Q: What does GGA-PBEsol give for Ta3Sb [Pm-3n]?
A: The density of states within about 0.4 eV of the Fermi level is 0.457 states/eV per atom.

Task: estimate the GGA-PBEsol result for cobalt aluminide (CoAl) [P-3m1, trigonal].
Answer: density of states within about 0.4 eV of the Fermi level 0.861 states/eV per atom, spin polarisation near the Fermi level -47.75 % and largest spin moment on one atom 1.770 μB

Q: What does vdW-DF-C09 give for RuZrSi [P-62m, hexagonal]?
A: The density of states within about 0.4 eV of the Fermi level is 0.479 states/eV per atom.

Task: estimate the r²SCAN result for a neutral silver monovacancy in AgRbCs2F6 [Fm-3m, cubic] (supercell size: 40 atoms) (remark: doubtful: the average over energy may be far from the value at the Fermi level itself, and can even change the other way).
Answer: density of states within about 0.4 eV of the Fermi level 0.646 states/eV per atom

Task: estimate the r²SCAN result for fluorite-type Sn2Pt.
Answer: density of states within about 0.4 eV of the Fermi level 0.301 states/eV per atom

Task: estimate the GGA-PBE result for iron replacing cobalt (site 3 of 3) in Co5Pd [P-6m2, hexagonal] (doped with 20% iron).
Answer: density of states within about 0.4 eV of the Fermi level 1.008 states/eV per atom, spin polarisation near the Fermi level -62.10 %, net spin moment of the cell 9.637 μB and largest spin moment on one atom 2.688 μB

Q: What does GGA-PBE give for titanium monoboride (TiB) [Pnma, orthorhombic]?
A: The density of states within about 0.4 eV of the Fermi level is 0.546 states/eV per atom.

Task: estimate the vdW-DF result for Mo substituting for Ta in WC-type TaC [P-6m2] (1 in 18).
Answer: density of states within about 0.4 eV of the Fermi level 0.687 states/eV per atom

Q: What does GGA-PBE give for sodium replacing hafnium in cubic Laves phase W2Hf (sublattice concentration 1/8)?
A: The density of states within about 0.4 eV of the Fermi level is 0.613 states/eV per atom.

Q: What does DFT-LDA give for a neutral native nickel interstitial in Ni20Mg3B6 [Fm-3m, cubic] (supercell size: 29 atoms) (remark: doubtful)?
A: The density of states within about 0.4 eV of the Fermi level is 0.661 states/eV per atom.

Task: estimate the PBE+D3(BJ) result for triniobium octachloride (Nb3Cl8) [P-3m1, trigonal] (remark: doubtful).
Answer: density of states within about 0.4 eV of the Fermi level 0.251 states/eV per atom

Task: estimate the r²SCAN result for lead replacing molybdenum in Al6MoTi [C2/m, monoclinic] (sublattice concentration 1/6).
Answer: density of states within about 0.4 eV of the Fermi level 0.327 states/eV per atom